Computed values

With PBEsol, we obtain for Ti3Nb3SnSb (R3) (on the lattice of Zr3Nb3SnSb) a density of states within about 0.2 eV of the Fermi energy of 1.582 states/eV per atom.
With LDA, we obtain for the tin tungsten selenide SnWSe₄ (P2/m) a density of states within about 0.2 eV of the Fermi energy of 0.387 states/eV per atom.
With vdW-DF-cx, we obtain for rock-salt titanium nitride (Fm3̄m) a density of states within about 0.2 eV of the Fermi energy of 0.406 states/eV per atom and a Fermi velocity averaged over the Fermi surface of 7.302 10⁵ m/s.
Calculations on shandite-type Co₃In₂S₂ (applied [0001]–[112̄0] shear of +0.75%) with BLYP yield a density of states within about 0.2 eV of the Fermi energy of 0.888 states/eV per atom, a strain energy per atom of 0.105 meV per atom and a τ of 0.255 GPa.
Calculations on NbSSe (R3m) with LDA yield a density of states within about 0.2 eV of the Fermi energy of 0.892 states/eV per atom and a Fermi velocity averaged over the Fermi surface of 2.312 10⁵ m/s.
With PBEsol, we obtain for the lanthanum antimonide La₂Sb (I4/mmm) a density of states within about 0.2 eV of the Fermi energy of 1.332 states/eV per atom.
With r2SCAN, we obtain for Ni3Sn2Sb2 (C2/m) (+3% uniaxial strain along [001]) a density of states within about 0.2 eV of the Fermi energy of 0.400 states/eV per atom, a strain energy per atom of 5.085 meV per atom and a uniaxial stress (tension positive) of 2.858 GPa.
Calculations on intermetallic FeCo₂Pd₂ (I4/mmm) with PBE yield a density of states within about 0.2 eV of the Fermi energy of 0.855 states/eV per atom, a spin polarization near EF of -67.74 % and a maximum local spin moment of 2.706 μ_B.
With LDA, we obtain for intermetallic Li₂Pb (Fd3̄m) (keeping the Ga₂Pb lattice) a density of states within about 0.2 eV of the Fermi energy of 0.460 states/eV per atom.
Calculations on CsCl-type nickel monoaluminide (+0.75% equibiaxial strain in (111)) with PBEsol yield a density of states within about 0.2 eV of the Fermi energy of 0.417 states/eV per atom, a Fermi velocity averaged over the Fermi surface of 6.994 10⁵ m/s, a strain energy per atom of 1.469 meV per atom and a direction-averaged in-plane stress σip (positive for tension) of 2.598 GPa.
With PBEsol, we obtain for ordered Ta₀.₂Nb₀.₈N (R3̄m) (under 12 GPa) a density of states within about 0.2 eV of the Fermi energy of 0.436 states/eV per atom.
With PBE, we obtain for intermetallic In₃AuSn (Cm) (-3% [010] uniaxial strain) a density of states within about 0.2 eV of the Fermi energy of 0.437 states/eV per atom, a strain energy per atom of 0.720 meV per atom and a uniaxial stress (tension positive) of -0.208 GPa.
With LDA, we obtain for the lanthanum vanadium sulfide LaVS₄ (P2/m) a density of states within about 0.2 eV of the Fermi energy of 0.743 states/eV per atom, a spin polarization near EF of 86.62 % and a maximum local spin moment of 1.905 μ_B.
With LDA, we obtain for WSnSSe₃ (P3m1) a density of states within about 0.2 eV of the Fermi energy of 0.381 states/eV per atom.
With SCAN, we obtain for WPF (P6̄m2) a density of states within about 0.2 eV of the Fermi energy of 0.852 states/eV per atom.
Calculations on TaP (P-6m2) (on the lattice of MoP) with revPBE yield a density of states within about 0.2 eV of the Fermi energy of 0.152 states/eV per atom and a Fermi velocity averaged over the Fermi surface of 4.518 10⁵ m/s.
Calculations on the cobalt nickel germanide Co₂NiGe₆ (P3̄m1) with PBEsol (remark: doubtful) yield a density of states within about 0.2 eV of the Fermi energy of 0.281 states/eV per atom.
With PBE, we obtain for Sb₃Se₂S (P3̄m1) (remark: doubtful) a density of states within about 0.2 eV of the Fermi energy of 0.451 states/eV per atom.
Calculations on ordered Cd₀.₈Zn₀.₂O (I4/m) with revPBE (remark: doubtful) yield a density of states within about 0.2 eV of the Fermi energy of 0.031 states/eV per atom.
Calculations on Ti₂Ta₃C₃Sn₂ (P3m1) with PBEsol yield a density of states within about 0.2 eV of the Fermi energy of 0.778 states/eV per atom, a spin polarization near EF of 27.59 % and a maximum local spin moment of 0.534 μ_B.
With PBEsol, we obtain for InBP₂ (P3m1) (+2% [0001] uniaxial strain) a density of states within about 0.2 eV of the Fermi energy of 0.184 states/eV per atom, a Fermi velocity averaged over the Fermi surface of 4.173 10⁵ m/s, a strain energy per atom of 4.907 meV per atom and a uniaxial stress (tension positive) of 4.160 GPa.
Calculations on intermetallic Pd₂AuAg (Pmm2) with PBE yield a density of states within about 0.2 eV of the Fermi energy of 0.542 states/eV per atom and a Fermi velocity averaged over the Fermi surface of 5.221 10⁵ m/s.
With revPBE, we obtain for intermetallic Ag₂CuSn (Pmm2) (under 20 GPa) a density of states within about 0.2 eV of the Fermi energy of 0.233 states/eV per atom.
Calculations on the hafnium niobium aluminum carbide HfNbAlC (P3̄m1) (+3% [0001] uniaxial strain) with r2SCAN yield a density of states within about 0.2 eV of the Fermi energy of 0.331 states/eV per atom, a strain energy per atom of 10.49 meV per atom and a uniaxial stress (tension positive) of 7.174 GPa.